Computed values

crystal & symmetry & case & method & remark & E$_{surf}$ [J m⁻²] & experiment \\
\hline
(11$\bar{2}$0) rhombohedral Hg$_{3}$ZnSe$_{2}$Te$_{2}$ surface & R3m & 8.8 Å film & DFT (PBEsol) & - & 0.1 & - \\
(0001) rhombohedral Ni surface & R$\bar{3}$m & 12.0 Å film & DFT (PBEsol) & - & 2.3 & Ni (Fm-3m): mean surface energy = 1.86 J/m² \\
(100) monoclinic Cd$_{2}$ZnTe$_{3}$ surface & C2 & 20.2 Å film & r²SCAN+D4 & - & 0.4 & - \\
GeTe2 & I-42d & (110) surface, 12.3 Å film & DFT (r2SCAN) & doubtful: it includes the strain energy of another functional's geometry & 0.5 & - \\
TiRhAs & P-62m & (10-10) surface, 22.3 Å film & PET-OMAD-S (machine-learned potential) & - & 2.0 & - \\
Ti2RuSi2 & P4/mbm & (100) surface, 12.3 Å film & N12 & doubtful: it includes the strain energy of another functional's geometry & 2.8 & - \\
(010) orthorhombic TaCo surface & Cmcm & 4.1 Å film & HISS & doubtful: it includes the strain energy of another functional's geometry & 3.3 & - \\
(100) tetragonal Ti$_{2}$RuB$_{2}$ surface & P4/mbm & 11.6 Å film & r²SCAN+rVV10 & - & 4.0 & - \\
(11$\bar{2}$0) trigonal Rb$_{2}$LiIrH$_{6}$ surface & P$\bar{3}$m1 & 8.9 Å film & DFT (PBEsol) & - & 0.3 & - \\
(11$\bar{2}$0) trigonal Ba$_{2}$CdZnO$_{2}$S$_{2}$ surface & P3m1 & 10.2 Å film & PBEsol+D3(BJ) & doubtful: it includes the strain energy of another functional's geometry & 0.9 & - \\
orthorhombic barium strontium zinc phosphide (BaSrZnP2) & No. 36 & (100)-oriented surface, 6.4 Å thin film & DFT (PBEsol) & - & 0.8 & - \\
ThCr2Si2-type ErFe2Ge2 & I4/mmm & (100) face, 3.9 Å thin film & DFT (PBEsol) & - & 1.7 & - \\